Simulation summary

harmonic transition-state theory on optB88-vdW//rev-vdW-DF2 gives RuH(PF₂)(a) → RuH(a) + PF₂(a) on the ruthenium (0001) surface (remark: the same calculation in rev-vdW-DF2 missed its lab check on barriers) a decadic logarithm of the forward rate coefficient in s⁻¹ at 200 °C of 8.2, a decadic logarithm of the forward rate coefficient in s⁻¹ at 300 °C of 9.0, a decadic logarithm of the forward rate coefficient in s⁻¹ at 400 °C of 9.6 and a log10 kb (s⁻¹ per site, unit coverages) at 300 °C of 10.4.
harmonic transition-state theory on r²SCAN+rVV10//rev-vdW-DF2 gives the decomposition of an adsorbed C6 chain to adsorbed CCCC and adsorbed C2 on the (321) surface of molybdenum (chain-C6: a chain of bare carbon atoms) (remark: the same calculation in rev-vdW-DF2 missed its lab check on barriers; further bonds break past the saddle) a decadic logarithm of the forward rate coefficient in s⁻¹ at 200 °C of 8.7, a decadic logarithm of the forward rate coefficient in s⁻¹ at 300 °C of 9.5, a decadic logarithm of the forward rate coefficient in s⁻¹ at 400 °C of 10.1 and a log10 kb (s⁻¹ per site, unit coverages) at 300 °C of 2.8.